harmonic transition-state theory on RPBE//rev-vdW-DF2 run on HCOOH* + O* → HCOO* + OH* on Ru(0001) predosed to 11.8 O per nm², 1.02 nm² surface supercell finished: log10 of the forward rate constant in s⁻¹ (200 °C, per site at unit coverages) = 4.5, log10 of the forward rate constant in s⁻¹ (300 °C, per site at unit coverages) = 5.8, log10 of the forward rate constant in s⁻¹ (400 °C, per site at unit coverages) = 6.7, log10 of the backward rate constant in s⁻¹ (300 °C, per site at unit coverages) = 7.6
harmonic transition-state theory on RPBE//rev-vdW-DF2 run on the reaction N2H4* → NH2NH* + H* on Mo(110) finished: log10 of the forward rate constant in s⁻¹ (200 °C) = 7.0, log10 of the forward rate constant in s⁻¹ (300 °C) = 8.0, log10 of the forward rate constant in s⁻¹ (400 °C) = 8.7, log10 of the backward rate constant in s⁻¹ (300 °C, per site at unit coverages) = -2.5, log10 of the reaction probability per collision from the gas (300 °C) = -1.7